Computed values

a-InGaO (In:Ga = 1:5), Ga atom (bonded to 4 O; 2.82 Å from the defect) at an O vacancy holding two H (charge +2; as one H on metal and a hydroxyl; the missing O was bonded to 3 Ga; nearest metals Ga at 1.9 Å, Ga at 2.2 Å, Ga at 2.3 Å, In at 3.5 Å and Ga at 3.7 Å) / DFT-r2SCAN (remark: such values missed their lab check; a learned potential made the glass) / C_Q (e²qQ/h) of ⁷¹Ga 21.2 MHz / quadrupolar asymmetry parameter η_Q 0.54
amorphous In-Ga-Zn oxide (In:Ga:Zn = 1:4:1), Ga atom (bonded to 4 O at 1.82 to 1.97 Å), defect-free, quenched sample 6 / LAK on r2SCAN geometries (remark: such values missed their lab check; a learned potential made the glass) / C_Q (e²qQ/h) of ⁷¹Ga 25.3 MHz
a-GaZnO (Ga:Zn = 5:1), Ga atom (with a share of the trapped electrons; neighbours O at 1.86, 1.90 and 1.94 Å; nearest metal Ga at 2.48 Å; 3.92 Å from the defect) at interstitial H (charge -1; as a hydroxyl; nearest metals Ga at 2.4 Å, Ga at 2.5 Å, Ga at 2.5 Å, Ga at 2.7 Å and Ga at 2.9 Å) / LAK on r2SCAN geometries (remark: such values missed their lab check; a learned potential made the glass; metals trap two of the electrons; includes a lasting rearrangement of the glass) / C_Q (e²qQ/h) of ⁷¹Ga -26.3 MHz / quadrupolar asymmetry parameter η_Q 0.76
amorphous Ga2O3, Ga atom (bonded to 4 O; 2.07 Å from the defect) at an O vacancy (charge +2; the missing O was bonded to 3 Ga; nearest metals Ga at 1.9 Å, Ga at 2.1 Å, Ga at 2.4 Å, Ga at 3.5 Å and Ga at 3.5 Å) / LAK on r2SCAN geometries (remark: such values missed their lab check; a learned potential made the glass; the sign means little, as η is near 1) / C_Q (e²qQ/h) of ⁷¹Ga -13.7 MHz